Simulation summary

With r2SCAN meta-GGA, we obtain for the (110) surface of Cs4KAu5 (space group P4/mmm) (11.7 Å film) a CBM depth below vacuum of 2.23 eV.
Calculations on a neutral W vacancy (site 1 of 2) in WMo (space group P4/nmm) (32-atom cell, W-rich) with r2SCAN meta-GGA (remark: doubtful) yield a ΔE$_f$ of 3.48 eV.
Calculations on TiPt$_2$Ni$_2$Si$_3$ (space group P2) with HSE03 yield a theoretical band-gap energy of 0.00 eV.
Calculations on CuCo$_3$Nb$_2$ (110) (space group Ama2) (8.5 Å thick layer) with HSE06 hybrid DFT yield a net magnetization of 0.94 μB per atom.
With TASK, we obtain for an ultrathin sheet of ThBrCl (space group P2$_1$/m) (2L) an electron work function of 4.58 eV.
Calculations on the neutral Pt vacancy in Ga$_4$Pt$_2$RhBa (space group R$\bar{3}$m) (cell size N$_{atoms}$ = 32) with r2SCAN meta-GGA yield a DOS near E$_F$ (about ±0.4 eV) of 0.384 states/eV per atom.
With SevenNet-0+D3(BJ) (machine-learned potential), we obtain for Cs$_2$AsF$_5$ (space group I4mm) an incompressibility of 15 GPa.
Calculations on CoTiSi (space group P2$_1$/m) with PET-OMat-S (machine-learned potential) yield a Hill-averaged shear modulus G$_H$ of 89.00 GPa, an isotropic Young's modulus in the Voigt–Reuss–Hill (VRH) scheme of 228.4 GPa, a Voigt-Reuss-Hill Poisson ratio ν$_{VRH}$ of 0.283, a polycrystalline longitudinal sound velocity of 7.167 km/s, a speed of sound (shear waves, polycrystal) of 3.942 km/s and an elastic Debye temperature θ$_D$ of 555.9 K.
Calculations on neutral antisite As on the Pd sublattice (site 1 of 3) in ZnPd$_4$Ba$_2$As$_3$ (space group P$\bar{4}$m2) (cell size N$_{atoms}$ = 30) with DFT-LDA yield a DOS near E$_F$ (about ±0.4 eV) of 0.461 states/eV per atom.
With r2SCAN meta-GGA, we obtain for the neutral Co vacancy (site 2 of 4) in Co$_8$ZrSc$_3$ (space group R3m) (cell size N$_{atoms}$ = 36) (remark: doubtful: the cells may be in different spin or electronic states, so their differences needn't come from the stated change) a DOS near E$_F$ (about ±0.4 eV) of 1.219 states/eV per atom.
Calculations on Al$_2$InAs$_2$Sb (100) (space group I$\bar{4}$m2) (6.3 Å thick layer) with HSE06 hybrid DFT yield a theoretical band-gap energy of 0.62 eV.
Calculations on Hf$_5$C$_4$N (010) (space group Immm) (9.2 Å thick layer) with DFT (PBEsol) yield an electron work function of 3.57 eV.
Calculations on CdPo (110) (space group F$\bar{4}$3m) (7.1 Å thick layer) with N12-SX yield a theoretical minimum direct band gap of 1.536 eV.
Calculations on Si-site Zn in GaRh$_2$CaSi (space group I4mm) (1-in-5 replacement) with BEEF-vdW yield a DOS near E$_F$ (about ±0.4 eV) of 0.406 states/eV per atom.
With HISS, we obtain for a neutral As vacancy in BaNbAs (space group P4/nmm) (48-atom cell) a DOS near E$_F$ (about ±0.4 eV) of 0.410 states/eV per atom.
Calculations on Ga$_2$PSb (110) (space group I$\bar{4}$2d) (16.3 Å thick layer) with HISS (remark: doubtful: it includes the strain energy of another functional's geometry) yield a surface energy σ of 0.74 J/m².